Computed values

Compound  Symmetry  System  Functional  K_0 [GPa]
Fe2Ni9Si  P4/mmm  -  r²SCAN  221
Cu7Tl  Fm-3m, #225  -  HSE06  111
Y2Zn2Cu  C2/m, #12  on the lattice of La2Zn2Cu  r²SCAN  38
H2GaCl5  P1, #1  -  SevenNet-l3i5+D3(BJ) (machine-learned potential)  6